DFT-r2SCAN predicts that CsYP4O12 [P21/c] has a mean atomic volume of 13.6 A^3/atom.
DFT-r2SCAN predicts that La4B3C4 [P2/m] has a mean atomic volume of 17.1 A^3/atom.
DFT-r2SCAN gives CaPd2Zn2 [I4/mmm] a mean atomic volume of 18.6 A^3/atom.
DFT-r2SCAN predicts that Ba3Au2Zn2 [Immm] has a mean atomic volume of 31.6 A^3/atom.
DFT-r2SCAN predicts that LiPaTiS4 [Imma] has a mean atomic volume of 21.8 A^3/atom.
r2SCAN+rVV10 gives CsC3N3Se3 [C2/c] a mean atomic volume of 22.6 A^3/atom.
DFT-r2SCAN gives SrPd2Ga2 [P4/nmm] a mean atomic volume of 19.9 A^3/atom.
DFT-r2SCAN gives Mn3Al5 [I4/mmm] a mean atomic volume of 14.1 A^3/atom.